With GGA-PBEsol, we obtain for K2N3Br [P4/mbm] a static dielectric constant of 7.

With r²SCAN, we obtain for Ge4SnSSe4 [R3m] ([1-100] axis strained by +2.25%, remaining dimensions unchanged) an elastic strain energy of 3.343 meV/atom and a uniaxial stress (tension positive) of 1.909 GPa.

Calculations on SrCu2Te2 [P-3m1] with HSE yield a volume per atom of 26 Å³/atom.

Calculations on La6Al2O [Fm-3m] with r²SCAN yield a lowest zone-center optical phonon frequency (negative if imaginary) of 18.27 cm⁻¹.